Computed values

r2SCAN molecular dynamics gives the recoil ejection of GeH from the surface of Si0.5Ge0.5(100)-(2×1), with one H on each dimer atom (kick along the outward normal to the group GeH as a whole, which has 2 Ge-Ge and 1 Ge-Si bonds to the surface and whose Ge lies 1.45 Å below the highest atom, 1.22 nm² cell at 0 K, one trajectory after a recoil of 8.735 eV) a force pulling the GeH fragment back toward the surface at 118.23 fs of 0.95 eV/Å, a force pulling the GeH fragment back toward the surface at 149.83 fs of 0.88 eV/Å and a force pulling the GeH fragment back toward the surface at 194.9 fs of 0.31 eV/Å.